{"compound": "Ir₂CuZn", "space_group": "P4mm, #99", "system": "uniaxial strain ∥ [100]: +1.5%", "method": "DFT (LDA)", "cell volume per atom [Å³ per atom]": 13.0}
{"compound": "Ba5Sb2OSe", "space_group": "P4/mmm", "method": "DFT-r2SCAN", "lowest zone-centre optic mode frequency (negative when imaginary) [cm^-1]": -63.47}
{"compound": "LaPdSiN", "space_group": "P4/nmm, #129", "method": "DFT-r2SCAN", "basal-plane ρe-ph at 300 K [μΩ cm]": 30.58, "ρph(300 K) along c [μΩ cm]": 40.67, "λ": 0.456, "electron mean free path (EMFP) at 300 K [nm]": 5.251}
{"compound": "MgAl", "space_group": "Cmcm, #63", "method": "DFT-HSE06", "calculated bandgap [eV]": 0.00, "measured": "MgAl (phase not stated): band gap 0 eV (metallic, no gap)"}
{"compound": "Li₂SnO₃", "space_group": "C2/c, #15", "method": "DFT-r2SCAN", "ΔEf [eV per atom]": -1.99}
{"compound": "MgAg₂SiS₄", "space_group": "P4̄2m, #111", "method": "DFT-PBEsol", "bulk elastic modulus [GPa]": 68}
{"compound": "LaTeSe2O", "space_group": "P4/nmm", "method": "DFT-r2SCAN", "remark": "without LO-TO splitting", "top zone-centre optical mode [cm^-1]": 445}
{"compound": "ErCoZn", "space_group": "Imma, #74", "method": "DFT-r2SCAN", "remark": "doubtful: it relaxed to a cell whose proportions differ from the given one's by over 8%", "magnetic moment per atom [Bohr magnetons per atom]": 1.41}